First-principles data

| Crystal | Space group | System | Theory | Remark | Result |
|---|---|---|---|---|---|
| HfTiN2 | P-3m1 | C substituting for N, 5.56% C | GGA-PBEsol | - | electronic DOS in a window of about ±0.4 eV centered on the Fermi energy 0.387 states/eV per atom |
| Si4GeC3 | P-43m | neutral Ge vacancy, 32-atom cell | GGA-PBE | doubtful | electronic DOS in a window of about ±0.4 eV centered on the Fermi energy 0.165 states/eV per atom |
| Mg2 Te5 Zn3 | R3m, rhombohedral | substitutional chlorine on the tellurium site (Cl_Te) (site 4 of 5), 1 out of 20 | GGA-PBEsol | - | lattice parameter along the a axis 4.379 angstrom; lattice parameter c 53.92 angstrom; doped-site bond distance d_avg, averaged over the 4 nearest neighbours 2.688 angstrom; lattice volume change on a per-atom basis -0.442 % |
| L12 LuGa3 | - | (111) face, film thickness 12.0 Å | LDA | doubtful | electron work function 4.3 eV |